First-principles data

Compound	Symmetry	System	Method	Result
In8P4As3Sb	P3m1	neutral Sb-on-P antisite (site 3 of 4), 48-atom cell, from the pure elements	DFT-r2SCAN	energy of formation 0.35 eV
RuNaRb<sub>2</sub>F<sub>6</sub>(110)	Fm-3m	12.0 Å thick layer	BEEF-vdW	net spin moment 0.10 μ_B/atom